{"formula": "Zn2Ir4TiHf", "sg": "P4/mmm", "xc": "DFT-PBEsol", "density of states within about 0.2 eV of the Fermi level [states/eV per atom]": 0.120, "shear modulus (Hill average) [GPa]": 103.4, "Young's modulus (Hill average) [GPa]": 271.6, "elastic constant C11 [GPa]": 400.1, "elastic constant C12 [GPa]": 125.1, "elastic constant C13 [GPa]": 201.4}
{"formula": "Cu2TaTi", "sg": "P-6m2", "xc": "rev-vdW-DF2", "density of states within about 0.2 eV of the Fermi level [states/eV per atom]": 1.041}
{"formula": "RuRhMoW", "sg": "Pmmm", "xc": "DFT (LDA)", "density of states within about 0.2 eV of the Fermi level [states/eV per atom]": 0.771, "mean Fermi velocity [10⁵ m/s]": 5.878}
{"formula": "In2Pd3", "sg": "I4/mmm", "xc": "optB88-vdW", "density of states within about 0.2 eV of the Fermi level [states/eV per atom]": 0.346}
{"formula": "Pt3Mo5", "sg": "Cmmm", "xc": "WC", "density of states within about 0.2 eV of the Fermi level [states/eV per atom]": 0.749}
{"formula": "Cu2AuZn5", "sg": "I4/mmm", "case": "at the lattice parameters of Pd5AuCu2", "xc": "WC", "density of states within about 0.2 eV of the Fermi level [states/eV per atom]": 0.250}
{"formula": "MoTaSe3Te", "sg": "P3m1", "xc": "optB88-vdW", "density of states within about 0.2 eV of the Fermi level [states/eV per atom]": 0.491}
{"formula": "Al5Rh4Ni", "sg": "P4/m", "xc": "DFT (LDA)", "density of states within about 0.2 eV of the Fermi level [states/eV per atom]": 0.415}